According to PBEsol on rescaled r2SCAN geometries, a suspended (111)-oriented film, 1.24 nm in thickness, of Si2Ti (space group Fddd) (with a the shortest axis and c the longest, 20 atomic layers, both faces Si-terminated and cut 0.28 Å above the next Si layer, with 4.4 F atoms/nm² adsorbed in an ordered layer on the top face, 300 K, current along [10-1]) (remark: not checked against measurements; for the clean film: partly reconstructed from the ideal cut) has a fraction of the adsorbate-free film's ballistic conductance along the same lattice direction of 0.948.